DFT results

Q: What does WC give for the Cu-Al compound Cu2Al5 (P-1, no. 2)?
A: The density of states within about 0.4 eV of the Fermi level is 0.316 states/eV per atom.

Q: What does GGA-PBE give for a neutral Ti vacancy in WTiC2 (tungsten titanium carbide) (R-3m, no. 166) (periodic cell with 28 atoms)?
A: The mean outward shift of the defect site's first shell of neighbours is 0.029 Å and the largest shift of a host atom is 0.141 Å.

Task: estimate the GGA-PBE result for Zr3C2 (R3m).
Answer: lattice constant a 3.348 Å and lattice constant c 24.40 Å

Task: estimate the GGA-PBEsol result for rock-salt CdSe(110) surface (12.0 Å slab).
Answer: mean distance to the nearest neighbour 2.704 Å, distance between the film's outermost nuclei 10.13 Å and shortest distance between two atoms 2.672 Å

Q: What does GGA-PBEsol give for VTaCN (Cm, no. 8)?
A: The density of states within about 0.4 eV of the Fermi level is 0.596 states/eV per atom and the energy of mixing from TaVN2 and TaVC2 in the Pmm2 structure is -16.98 meV/atom.

Q: What does PBE+D3(BJ) give for Bi4Sb2Te9 (Cm)?
A: The formation energy is -0.19 eV/atom.

Task: estimate the GGA-PBE result for Zn substituting for Li in LiNiO2 (I41/amd) (1 in 8).
Answer: density of states within about 0.4 eV of the Fermi level 0.377 states/eV per atom

Q: What does PBE0@PBE give for a two-dimensional structure of SbAsI6 (R3, no. 146) (2L) (remark: doubtful)?
A: The ionization energy is 6.76 eV.